DFT results

Within MS2, RuMg₂H₆ (space group Fm-3m) (12 GPa) is found to have an atomic volume of 7.1 Å³ per atom.
Within SG4, Mg₅PbSe₄Te₂ (space group P3m1) is found to have a theoretical energy band gap of 1.49 eV.
PtNiMg₄S₈ (space group C2/m) (+1.6% strain applied along the [100] axis) was studied in HSE06, where its theoretical energy band gap equals 0.00 eV.
C₁₁H₁₇NO₃ (space group P1) (+0.75% strain applied along the [001] axis) was studied in rVV10 (remark: doubtful), where its hole conductivity effective mass (directional harmonic mean) equals 4.442 m0.